DFT results

rSCAN gives InGa3Al3As7 in Cm (on the lattice of InGa3Al3P7) a hole effective mass m_h* harmonically averaged over directions of 0.243 m0.
PBEsol gives GeSiC2 in P63mc an electron effective mass m* of 0.37 m0.
PET-OMat-S (machine-learned potential) predicts that the titanium molybdenum nitride TiMoN2 in Pmm2 (+1% biaxial strain in the (100) plane) has a total energy per atom referenced to zero strain of 4.249 meV per atom and an average in-plane normal stress (+ tensile, − compressive) of 6.590 GPa.
PBE+D3(BJ) gives V2S3Se in P-6m2 a net magnetization of 0.26 μB/atom.
r2SCAN predicts that GaInO3 in P63/mmc has a hole effective mass m_h* harmonically averaged over directions of 1.549 m0.
PET-OMat-S (machine-learned potential) gives intermetallic CoNi3 in R-3m (-1% uniaxial strain along [0001]) a total energy per atom referenced to zero strain of 1.135 meV per atom and a stress along the uniaxial loading direction (positive for tension) of -3.413 GPa.
spline MEAM (force field) predicts that R8 Si in R-3 (remark: doubtful) has a v_t (polycrystal) of 5.546 km/s and a θ_D^el of 713.0 K. Measurements on Si (Fd-3m) find a transverse speed of sound of 5.5 km/s. Measurements on Si (diamond, Fd-3m) find a Debye temperature of 645 K (300 K).
PBEsol predicts that B2PN in P-4m2 (on the lattice of B2AsN) has an avg. NN distance r_NN of 1.786 angstrom and an average P-site bond length (4 nearest neighbors) of 1.939 angstrom.